DFT results

1. Al–acac bond breaking (Al(acac)I* → AlI* + acac*) on the Al/Co-terminated CoAl(110) slab, acac: acetylacetonate: RPBE//rev-vdW-DF2 (remark: a pose with a barely broken bond is lower; the saddle has no imaginary mode on a rigid slab; DFT didn't follow the whole path) energy barrier for the surface reaction from the adsorbed initial state 1.73 eV
2. c-[C(C(CH2)2)CCHC(CH3)CHCH]* → c-[C(C(CH)(CH2))CCHC(CH3)CHCH]* + H* on Ru(10-15): RPBE//rev-vdW-DF2 energy barrier for the surface reaction from the adsorbed initial state 0.46 eV
3. breakdown of Al(CH3)2ClF already adsorbed on Al/Rh-terminated RhAl(110) into Al(CH3)ClF* and CH3*: RPBE//rev-vdW-DF2 (remark: an earlier saddle may be higher) energy barrier for the surface reaction from the adsorbed initial state 0.39 eV
4. the reaction CHNH* → CNH* + H* on Al-terminated RuAl(100): optB88-vdW//rev-vdW-DF2 (remark: the same calculation in rev-vdW-DF2 missed its lab check) energy barrier for the surface reaction from the adsorbed initial state 1.10 eV